Computed values

1. CoSi$_{2}$(111) (Si-terminated)/β-Si$_{3}$N$_{4}$(0001) CSL interface with Ag in place of Co, substituting on the most open Co site, one solute atom per 0.49 nm², matched at 4:1 surface cells, rotated by 0°, Si3N4 strained by -1.2% and -1.2%: r²SCAN (remark: not checked against measurements; an idealized interface, with no sites tried inside the Si3N4; depends on the coverage, as the cell is narrow) solute binding energy relative to a substitutional site in bulk CoSi$_{2}$, negative if bound -0.95 eV
2. Cu substituting for Co at the coincidence interface of Si-terminated CoSi2(111) with N-terminated wurtzite AlN(000-1), one solute atom per 1.10 nm², matched at 9:13 surface cells, rotated by 13.9°, AlN strained by 0.7% and 0.7%: r²SCAN (remark: not checked against measurements; an idealized interface, with no sites tried inside the AlN) E$_{seg}$,min (from a substitutional site in bulk CoSi$_{2}$, negative if bound) -0.63 eV
3. Sn substituting for Co at the coincidence interface of Si-terminated CoSi2(111) with two sheets of graphene, substituting for Co 1.4 Å from the interface plane, one solute atom per 1.10 nm², matched at 3:7 surface cells, rotated by 10.9°, graphene strained by 0.1% and 0.1%: r²SCAN+rVV10 (remark: not checked against measurements; an idealized interface, with no sites tried inside the graphene) solute binding energy relative to a substitutional site in bulk CoSi$_{2}$, negative if bound -2.73 eV
4. Cu_Co at the Σ9 (221)[1-10] STGB in fluorite-structured CoSi$_{2}$, substituting for Co 1.4 Å from the boundary plane, one solute atom per 1.27 nm²: r²SCAN (remark: not checked against measurements) solute binding energy relative to a substitutional site in bulk CoSi$_{2}$, negative if bound 0.09 eV
5. Zn substituting for Co at the coincidence interface of Si-terminated CoSi2(111) with Ta-terminated WC-type TaN(0001), substituting on the most open Co site, one solute atom per 0.86 nm², matched at 7:12 surface cells, rotated by 10.9°, TaN strained by -2.2% and -2.2%: r²SCAN (remark: not checked against measurements; an idealized interface, with no sites tried inside the TaN) solute binding energy relative to a substitutional site in bulk CoSi$_{2}$, negative if bound -0.33 eV
6. Al substituting for Co at the coincidence interface of Si-terminated CoSi2(111) with bcc Ta(110), one solute atom per 1.22 nm², matched at 5:8 surface cells, rotated by 24.7°, Ta strained by 0.5% and -1.5%: RPBE (remark: not checked against measurements; an idealized interface, with no sites tried inside the Ta) E$_{seg}$,min (from a substitutional site in bulk CoSi$_{2}$, negative if bound) -0.77 eV
7. Sb_Si substitutional defect at the coincidence-site-lattice interface of Si-terminated CoSi$_{2}$(111) and Ti(0001), substituting for Si 0.2 Å from the interface plane, one solute atom per 0.86 nm², matched at 7:12 surface cells, rotated by 10.9°, Ti strained by -2.2% and -2.2%: r²SCAN (remark: not checked against measurements; an idealized interface, with no sites tried inside the Ti; the partner has distorted; the host has moments that may be an artifact; the interface was relaxed in a higher electronic state) solute binding energy relative to a substitutional site in bulk CoSi$_{2}$, negative if bound -0.55 eV